[RPBE//rev-vdW-DF2] reaction Al(CH3CH(CH2)CH3)2(Me-amd)* → Al(CH3CH(CH2)CH3)(Me-amd)* + CH3CH(CH2)CH3* on Al-terminated Ni2Al3(10-11), Me-amd: N,N'-dimethylacetamidinate (remark: this method puts whole depositions too far uphill): energy change of the surface reaction, each species adsorbed on its own = -1.02 eV
[transition-state theory on r2SCAN+rVV10] amorphous-phase HfSiO4, reaction Si-O + H2S → Si-SH + H-O of one molecule with one Si-O bond, one 1.61 Å target bond screened for a low TS and a low product, attacked Si coordinated by 4 O, leaving O coordinated by 1 Si and 1 Hf at 137° to the bond (remark: not checked against measurements; a learned potential made the glass; other bonds change too; may be several orders of magnitude too high; the search is unsure in glasses with a metal; the highest of 2 saddles; the attacked bond doesn't fully break; a higher saddle may lie on the way; no tunnelling or back reaction): reaction rate per bond at 25 °C in equilibrium with a gas reservoir at 1 bar (log10 of the value in s⁻¹) = 2.9
[r²SCAN] a regular Si-N bond near the interface of Si3N4 on Si(001), 1.8 Å into the amorphous Si3N4 from interface 1, total charge 0, reaction: among the atoms of Si-N + H2O, a step that breaks Si-N and O-H and forms Si-O and N-H (remark: one path at one site in one model; not checked against measurements): energy difference between final and initial states, E_f − Ei = -0.22 eV
[rev-vdW-DF2] reaction Ni(tmeda)Cl2* → Ni(CH3N(CH2)CH2CH2N(CH3)CH3)Cl2* + H* on Al/Ni-terminated NiAl(110) precovered with 21.9 Ni per nm², 1.64 nm² cell, tmeda: tetramethylethylenediamine (remark: this method missed its lab check on clean surfaces' barriers; the program warned about an electronic state): ETS relative to the gas-phase reactant = -1.86 eV, ΔEa,app (covered − clean), with gas-phase reference states = -1.59 eV
[r²SCAN] In dangling bond (back-bonded to two P and one O) near the HfO2/In-terminated InP(001) interface, 0.9 Å into the InP from interface 2, the lower cation-terminated (001) face of InP against HfO2, total charge +1, reaction: In-H → bare In + H in a nearby bond (remark: one path at one site in one model; the products have a lower arrangement; not checked against measurements): energy difference between final and initial states, E_f − Ei = -0.34 eV
[HSE] monoclinic hafnia, (Ba_Hf–W_Hf) defect complex, charge +1, spin 1/2, about C1 symmetry, nucleus: W with 7 O at 1.79 to 2.25 Å, part of the defect, 4.68 Å from the atom with the most spin (remark: a lower, rearranged state exists): N↑ − N↓ in the atom's Voronoi cell = 0.000 electrons
[r2SCAN+rVV10] Fe(110) with an adatom, 1.44 nm² cell: work function Φ = 4.70 eV
[rev-vdW-DF2] solid Al(hmds)2(C7H13N)H (C7H13N has SMILES C1CN2CCC1CC2), hypothetical P-1 molecular crystal with 2 formula units in the primitive cell, packing taken from the Ga analog (remark: this method missed its lab check on differences between like compounds; this functional's sublimation energies depend on the pseudopotentials): static sublimation energy without vibrational contributions = 149.1 kJ/mol, enthalpy of sublimation at 298 K = 146.5 kJ/mol, negative of the intermolecular lattice energy = 155.1 kJ/mol, energy change upon gas-phase geometry optimization of a molecule extracted from the crystal = -6.1 kJ/mol